compound; symmetry; case; method; remark; result
SrInP; P4/nmm; (110) surface, 9.1 Å film; vdW-DF-C09; doubtful: it includes the strain energy of another functional's geometry; surface energy 0.60 J/m2
FeRu2Co5Ni2; Cm; -; MACE-MPA-0 (machine-learned potential); -; "G_VRH 98.26 GPa; Young's modulus (Voigt–Reuss–Hill average) 253.3 GPa; Γ-point frequency of the computational cell's topmost phonon branch 243.2 cm-1; alloy formation enthalpy from the Cm parent compounds Fe3Co5Ni2 and Ru3Co5Ni2 10.43 meV per atom; polycrystalline Poisson's ratio ν (Hill average) 0.289; longitudinal wave velocity of the polycrystalline aggregate 5.880 km s⁻¹"
PdTe2; P-3m1; Pt substituting for Pd, 1 in 9; PBEsol+DMFT; -; "maximum dynamically screened moment of a d shell in the paramagnetic state 0.017 Bohr magnetons; largest instantaneous d-shell moment m_inst 0.811 Bohr magnetons"
Rb2LiTiCl6(10-10) surface; P-3m1; 18.1 Å thick; hybrid DFT (HSE06); doubtful: the cells may differ in a second way, such as a distortion that only some of them made, so their differences needn't come from the stated change; calculated energy band gap 2.62 eV
HfCoSi3(1 0 0) surface; Cmmm; 7.6 Å thick; vdW-DF-cx; doubtful: it includes the strain energy of another functional's geometry; surface energy 2.16 J/m2
AlBAs2; P-4m2; -; hybrid DFT (HSE06); -; "calculated maximum gap around the Fermi energy 1.295 eV; calculated E_gap (HOMO-LUMO) 1.295 eV"
roquesite (copper indium sulfide); -; Be-on-Cu substitution (Be_Cu), 1 of 8 replaced; DFT (r2SCAN); -; substitution energy 0.04 eV
iron trialuminide (FeAl3); P42/mnm; Os-on-Fe substitution (Os_Fe), 1 of 8 replaced; hybrid DFT (HSE06); -; "calculated maximum gap around the Fermi energy 0.655 eV; calculated E_gap (HOMO-LUMO) 0.655 eV"